DFT results

HISS gives rhombohedral W2Nb5 (space group R-3m) a calculated bandgap of 0.00 eV.